Calculated properties

- NiCdSn2, (10-10) film, about 7 Å thick (on the ordered crystal's own axes): DFT (PBEsol) a 4.210 Å, lattice parameter b 5.383 Å, average nearest-neighbor distance 2.571 Å, out-of-plane distance between the outermost atoms 5.770 Å
- orthorhombic Sn$_2$S$_3$Se (Imm2, No. 44), N$_{S}$ (site 3 of 3), substituted fraction x = 1/12: DFT (r2SCAN) a 7.373 Å, lattice parameter b 7.529 Å, unit-cell parameter c 10.45 Å, mean dopant-site bond length (CN = 3) 2.201 Å, relative variation of the volume per atom -1.557 %
- rhombohedral MgScGaO$_4$ (R3m, No. 160), Au$_{Mg}$, substituted fraction x = 1/4: DFT (r2SCAN) a 3.334 Å, unit-cell parameter c 25.29 Å, mean dopant-site bond length (CN = 4) 2.212 Å, relative variation of the volume per atom 2.759 %
- orthorhombic KMgP (Cmme, No. 67), -4.5% biaxial strain in the (110) plane, indexed on the ordered cell: DFT (PBEsol) a 5.970 Å, lattice parameter b 6.383 Å, unit-cell parameter c 7.185 Å
- zinc blende MgSe (F$\bar{4}$3m, No. 216), I$_{Se}$, 6.25% I substitution: DFT (r2SCAN) a 5.993 Å, mean dopant-site bond length (CN = 4) 3.002 Å, relative variation of the volume per atom 2.791 %
- Zn3S2Se (Cc): DFT-LDA a 6.581 Å, lattice parameter b 11.40 Å, unit-cell parameter c 6.578 Å, density ρ 4.841 g/cm³, average nearest-neighbor distance 2.305 Å, angle between the a and c axes of the conventional cell 109.4 °
- TiMoSi (Ima2), Ta substituting for Mo, 25% Ta: DFT (r2SCAN) a 4.957 Å, lattice parameter b 6.056 Å, unit-cell parameter c 5.996 Å, mean dopant-site bond length (CN = 15) 2.958 Å, relative variation of the volume per atom 1.445 %
- 4H-Ag (P6$_3$/mmc, No. 194), Pt$_{Ag}$ (site 2 of 2), 2.78% Pt substitution: DFT (r2SCAN) a 2.885 Å, unit-cell parameter c 9.565 Å, mean dopant-site bond length (CN = 12) 2.883 Å, relative variation of the volume per atom -0.657 %
- WMo3Ge4Si4 (P4mm), As substituting for Si (next to 3 Ge, 3 Mo, 2 Si and 2 W), 1 in 8: DFT (PBE) a 4.653 Å, unit-cell parameter c 8.127 Å, mean dopant-site bond length (CN = 10) 2.708 Å, relative variation of the volume per atom 1.037 %
- YSc5In2N8 (R3m), C substituting for N (site 7 of 8), 1 in 24: DFT (r2SCAN) a 3.265 Å, unit-cell parameter c 63.15 Å, mean dopant-site bond length (CN = 6) 2.288 Å, relative variation of the volume per atom 0.492 %
- monoclinic KMnS$_2$ (C2/c, No. 15): DFT (PBE) a 7.108 Å, lattice parameter b 11.47 Å, unit-cell parameter c 5.238 Å, density ρ 2.650 g/cm³, average nearest-neighbor distance 2.469 Å, angle between the a and c axes of the conventional cell 111.9 °
- hexagonal GaBNP (P$\bar{6}$m2, No. 187), O$_{N}$, substituted fraction x = 1/9: PBE+D3(BJ) a 3.201 Å, unit-cell parameter c 6.482 Å, mean dopant-site bond length (CN = 3) 1.915 Å, relative variation of the volume per atom -3.554 %